Calculated properties

Q: What does HSE06 ΔSCF on r2SCAN+rVV10 geometries give for an F atom (in C5HCuF6O2; bonded to C; one of 6 alike) of the adsorbed product of the step Si-H* + Cu(hfac)2 → Si-Cu(hfac)* + Hhfac on H/Si(100)-(2×1) (1 ML, one H per dimer atom) (coverage 0.85 × 10¹⁴ cm⁻²) (remark: its lab check passed, but had no case like this; the product may have lower forms)?
A: The F 1s BE (vs. E$_{vac}$ of the adsorbate-free surface, one-point calibration to experiment) is 692.73 eV.

Q: What does HSE06-D3//r2SCAN+rVV10 give for acetic acid adsorbed on bare tetragonal SrTiO3(001), SrO-ended (coverage 0.83 per nm², intact) (remark: the real surface's reconstruction is left out; at best metastable, as a reacted form is lower in r2SCAN+rVV10)?
A: The E$_{ads}$ (negative for stable adsorption) is -1.94 eV.